First-principles data

Q: What does r2SCAN give for LaPt3Al6 [P21/m]?
A: The nearest-neighbour bond length d(Pt–Al) is 2.46 Å and the nearest-neighbour bond length d(La–Al) is 3.14 Å.

Q: What does r2SCAN give for orthorhombic Sc₅Sb₂ [#63]?
A: The interstitial electron count per f.u. is 0.24.

Task: estimate the r2SCAN result for tetragonal FeNiPtCu [#119].
Answer: total magnetic moment per atom 1.1 μ_B/atom

Q: What does r2SCAN give for LaCuSi3 [Cmmm]?
A: The mean atoms-in-molecules (AIM) charge on La is 1.42 e, the mean atoms-in-molecules (AIM) charge on Cu is -0.44 e and the mean atoms-in-molecules (AIM) charge on Si is -0.33 e.

Q: What does r2SCAN give for orthorhombic La₂Au₅Al₅ [#47]?
A: The D(EF) with spin-orbit interaction is 0.32 per eV per atom.

Q: What does r2SCAN give for orthorhombic RbSrAlF₆ [#74]?
A: The rubidium 4p occupation number per atom is 6.0, the occupied Rb 4p band center relative to the valence band maximum is -6.56 eV, the aluminum 3p occupation number per atom is 0.5, the occupied Al 3p band center relative to the valence band maximum is -3.18 eV, the fluorine 2p occupation number per atom is 5.7 and the occupied F 2p band center relative to the valence band maximum is -1.40 eV.

Task: estimate the r2SCAN result for tetragonal SrMnGe [#129].
Answer: C11 111 GPa, C12 8.3 GPa, C13 30.9 GPa, C33 63.5 GPa, C44 37.1 GPa and C66 41.5 GPa

Q: What does r2SCAN give for trigonal K₃PuNb₂O₉ [#164]?
A: The magnitude of ms(Pu) with SOC is 2.48 μ_B.

Task: estimate the r2SCAN+rVV10 result for rhombohedral Y₈GeSi₃Te₄ [#166] (remark: metallic, and in good metals electrons carry most of the heat).
Answer: ratio of bulk modulus to shear modulus 1.53, vl 4.84 km/s, shear-wave speed cs 2.86 km/s, average acoustic velocity 3.17 km/s, Debye temperature 313 K and minimum phonon thermal conductivity 0.65 W m-1 K-1

Q: What does r2SCAN give for monoclinic RhPtCu₂ [#12]?
A: The formation enthalpy is -0.1 eV/atom.

Q: What does r2SCAN give for hexagonal Ca₃PtAl₃Ge₂ [#189]?
A: The imaginary dielectric function ε2 (interband only) at 3 eV is 17 and the imaginary dielectric function ε2 (interband only) at 5 eV is 7.5.

Task: estimate the r2SCAN+U+rVV10 result for monoclinic Tl₂CoCl₄ [#11].
Answer: formation energy relative to the convex hull 17 meV/atom, ρ_calc 5.20 g/cm^3 and formation energy E_f calculated with spin–orbit coupling (SOC) -1.058 eV/atom

Q: What does r2SCAN give for hexagonal ScCoAs [#189]?
A: The calculated electronic band gap is 0.0 eV.

Task: estimate the r2SCAN result for SrLaPt8B2 [P6/mmm].
Answer: imaginary dielectric function ε2 (interband only) at 3 eV 15 and imaginary dielectric function ε2 (interband only) at 5 eV 6.6

Q: What does r2SCAN give for ScZrPSe [R3m]?
A: The imaginary dielectric function ε2 (interband only) at 3 eV is 8.8 and the imaginary dielectric function ε2 (interband only) at 5 eV is 9.1.

Q: What does r2SCAN give for Ti2RuPt [P4/mmm]?
A: The formation enthalpy is -0.8 eV/atom.